First-principles data

second transition state in the aqueous cleavage of the Ta-O bond of TaO(OH)2-OTaO(OH)2 (a cluster model of Ta2O5) by oxalic acid, 3 further explicit waters, etchant at 1 mol/L, a path on which the metal first binds the new group; at this point: Ta-O forms | B3LYP-D4/C-PCM | Ta-O bond distance (bond to the leaving group): 1.882 angstrom | imaginary-mode frequency ν_i (magnitude): 88 cm⁻¹ | length of the forming Ta–O bond: 3.075 angstrom | angle θ between the incipient bond and the bond to the leaving group (LG): 62 degrees